Simulation summary

Q: What does ωB97X-D3(BJ) give for gaseous In(SiCl2F)F2?
A: The dipole moment is 3.25 D.

Q: What does ωB97M-V without VV10//ωB97X-D3(BJ) give for gaseous SiHMe (name: hydrido(methyl)silicon)?
A: The dipole moment is 0.98 D.

Task: estimate the scalar-relativistic r²SCAN result for the Mg–Cd pair (neutral atoms, isolated) (positive sign corresponds to δ+ on Cd, lowest electronic state obtained).
Answer: dipole moment at a separation of 1.1 Å -1.07 D, dipole moment at a separation of 1.2 Å -0.47 D, dipole moment at a separation of 1.3 Å -0.45 D, dipole moment at a separation of 1.4 Å -0.45 D, dipole moment at a separation of 1.5 Å -0.47 D and dipole moment at a separation of 1.6 Å -0.49 D

Q: What does PBE0-D3(BJ) give for gaseous AlEt3(PH3)?
A: The dipole moment is 2.98 D, the ε_HOMO is -6.51 eV, the calculated E_gap (HOMO-LUMO) is 5.94 eV, the E_ZPE is 576.7 kJ/mol, the molar entropy under standard conditions of pressure, 298 K is 510 J/(mol K) and the harmonic frequency of the mode with the highest IR intensity is 3013 cm^-1.

Task: estimate the PBE0-D3(BJ) result for gaseous InCl2(OEt).
Answer: dipole moment 1.85 D, ε_HOMO -8.25 eV, calculated E_gap (HOMO-LUMO) 5.77 eV, E_ZPE 189.0 kJ/mol, molar entropy under standard conditions of pressure, 298 K 411 J/(mol K) and harmonic frequency of the mode with the highest IR intensity 1120 cm^-1

Q: What does PBE0-D3(BJ) give for gaseous Bi(NMe2)2?
A: The dipole moment is 0.73 D, the ε_HOMO is -4.76 eV, the calculated E_gap (HOMO-LUMO) is 2.59 eV, the E_ZPE is 425.3 kJ/mol, the molar entropy under standard conditions of pressure, 298 K is 442 J/(mol K) and the harmonic frequency of the mode with the highest IR intensity is 2949 cm^-1.

Task: estimate the ωB97X-D3(BJ) result for gaseous Mo(OH)ClF4.
Answer: dipole moment 3.25 D

Q: What does ωB97X-D3(BJ) give for gaseous RhH(SiHCl2)(acac)(cod) (acac: acetylacetonate, cod: 1,5-cyclooctadiene)?
A: The dipole moment is 5.35 D.

Q: What does scalar-relativistic r²SCAN give for an isolated pair of neutral S and Cl atoms (lowest electronic state found, positive if the Cl end is positive)?
A: The dipole moment at a separation of 0.45 Å is 0.22 D, the dipole moment at a separation of 0.5 Å is 0.22 D, the dipole moment at a separation of 0.6 Å is 0.31 D, the dipole moment at a separation of 0.7 Å is 1.18 D, the dipole moment at a separation of 0.8 Å is 1.08 D and the dipole moment at a separation of 0.9 Å is 1.06 D.

Q: What does ωB97M-V without VV10//ωB97X-D3(BJ) give for gaseous Nb(NEt2) (name: (diethylamido)niobium)?
A: The dipole moment is 0.37 D.

Q: What does ωB97M-V without VV10//ωB97X-D3(BJ) give for gaseous BCl (name: boron monochloride)?
A: The dipole moment is 1.55 D and the average static electronic dipole polarizability is 4.97 Å³.

Task: estimate the ωB97M-V without VV10//ωB97X-D3(BJ) result for gaseous Re(OMe) (name: methoxorhenium).
Answer: dipole moment 1.09 D

Q: What does scalar-relativistic r²SCAN give for an isolated pair of neutral Ar and Y atoms (lowest electronic state found, positive if the Y end is positive)?
A: The dipole moment at a separation of 3.25 Å is -1.41 D and the dipole moment at a separation of 3.5 Å is -1.01 D.

Q: What does ωB97M-V without VV10//ωB97X-D3(BJ) give for gaseous GeClI3 (name: chlorotriiodogermane)?
A: The dipole moment is 0.82 D.

Task: estimate the rev-vdW-DF2 result for gaseous Hf2I8, the dimer of HfI4 (from the crystal with space group C2/c, 4 formula units per primitive cell).
Answer: dipole moment 0.20 D and harmonic frequency of the softest vibrational mode 3 cm^-1

Q: What does PBE0-D3(BJ) give for gaseous SePh2?
A: The dipole moment is 1.47 D, the ε_HOMO is -5.99 eV, the calculated E_gap (HOMO-LUMO) is 5.25 eV, the E_ZPE is 477.9 kJ/mol, the molar entropy under standard conditions of pressure, 298 K is 443 J/(mol K) and the harmonic frequency of the mode with the highest IR intensity is 759 cm^-1.

Q: What does PBE0-D3(BJ) give for gaseous AlMe2(tBu)?
A: The dipole moment is 0.26 D, the ε_HOMO is -6.57 eV, the calculated E_gap (HOMO-LUMO) is 6.04 eV, the E_ZPE is 500.9 kJ/mol, the molar entropy under standard conditions of pressure, 298 K is 452 J/(mol K) and the harmonic frequency of the mode with the highest IR intensity is 2990 cm^-1.

Q: What does PBE0-D3(BJ) give for gaseous TaF4(OEt)?
A: The dipole moment is 3.86 D, the ε_HOMO is -9.77 eV, the calculated E_gap (HOMO-LUMO) is 8.01 eV, the E_ZPE is 208.3 kJ/mol, the molar entropy under standard conditions of pressure, 298 K is 442 J/(mol K) and the harmonic frequency of the mode with the highest IR intensity is 1144 cm^-1.

Q: What does PBE0-D3(BJ) give for gaseous SiH3Cl?
A: The dipole moment is 1.29 D, the ε_HOMO is -9.04 eV, the calculated E_gap (HOMO-LUMO) is 8.58 eV, the E_ZPE is 68.4 kJ/mol, the molar entropy under standard conditions of pressure, 298 K is 251 J/(mol K) and the harmonic frequency of the mode with the highest IR intensity is 940 cm^-1.

Task: estimate the PBE0-D3(BJ) result for gaseous GeF4(PMe3).
Answer: dipole moment 8.55 D, ε_HOMO -8.27 eV, calculated E_gap (HOMO-LUMO) 7.60 eV, E_ZPE 325.8 kJ/mol, molar entropy under standard conditions of pressure, 298 K 469 J/(mol K) and harmonic frequency of the mode with the highest IR intensity 681 cm^-1

Q: What does ωB97X-D3(BJ) give for gaseous BCl2?
A: The dipole moment is 0.28 D.

Q: What does ωB97M-V without VV10//ωB97X-D3(BJ) give for gaseous WF2(NH2) (name: amidodifluorotungsten) (remark: a ground state's spin is unsure)?
A: The dipole moment is 2.08 D.

Q: What does ωB97X-D3(BJ) give for gaseous RuH(NH2)(tmm)(CO)2 (tmm: trimethylenemethane) (remark: a species has a lower, rearranged form)?
A: The dipole moment is 1.53 D.

Q: What does ωB97M-V without VV10//ωB97X-D3(BJ) give for gaseous PMe2(iPr) (name: isopropyldimethylphosphine)?
A: The dipole moment is 1.26 D.

Task: estimate the PBE0-D3(BJ) result for gaseous [ZnMeBr]2.
Answer: dipole moment 0.00 D, ε_HOMO -7.55 eV, calculated E_gap (HOMO-LUMO) 6.65 eV, E_ZPE 191.7 kJ/mol, molar entropy under standard conditions of pressure, 298 K 488 J/(mol K) and harmonic frequency of the mode with the highest IR intensity 194 cm^-1

Task: estimate the scalar-relativistic r²SCAN result for an isolated pair of neutral P and Ca atoms (lowest electronic state found, positive if the Ca end is positive).
Answer: dipole moment at a separation of 0.45 Å 3.59 D, dipole moment at a separation of 0.5 Å 3.64 D, dipole moment at a separation of 0.6 Å 3.99 D, dipole moment at a separation of 0.7 Å 3.73 D, dipole moment at a separation of 0.8 Å 2.23 D and dipole moment at a separation of 0.9 Å 2.87 D

Q: What does rev-vdW-DF2 give for gaseous Ni2(C5H5)2(CO)2 (from the crystal with space group P-1, 4 formula units per primitive cell, an ordered model of a disordered crystal)?
A: The dipole moment is 1.42 D, the mean Ni–C bond distance is 2.047 Å and the mean bridged Ni-Ni distance is 2.350 Å.

Q: What does PBE0-D3(BJ) give for gaseous CH3CCCCH?
A: The electric dipole moment is 1.38 D, the ε_HOMO is -7.17 eV, the calculated ΔE_HOMO-LUMO is 6.68 eV, the ZPVE is 173.4 kJ/mol and the molar entropy in the standard state at 298 K is 293 J/(mol K).

Q: What does ωB97M-V without VV10//ωB97X-D3(BJ) give for gaseous CoH(chd) (name: (1,3-cyclohexadiene)hydridocobalt)?
A: The dipole moment is 3.12 D.

Task: estimate the PBE0-D3(BJ) result for gaseous BiCl (remark: spin-orbit coupling is treated only roughly).
Answer: dipole moment 2.89 D, ε_HOMO -6.22 eV, calculated E_gap (HOMO-LUMO) 3.29 eV, E_ZPE 2.0 kJ/mol, molar entropy under standard conditions of pressure, 298 K 255 J/(mol K) and harmonic frequency of the mode with the highest IR intensity 336 cm^-1

Task: estimate the ωB97M-V without VV10//ωB97X-D3(BJ) result for gaseous Rh(C2H4)(CO) (name: carbonyl(ethylene)rhodium).
Answer: dipole moment 1.49 D

Task: estimate the ωB97X-D3(BJ) result for gaseous Nb(CH3O)4Cl.
Answer: dipole moment 2.16 D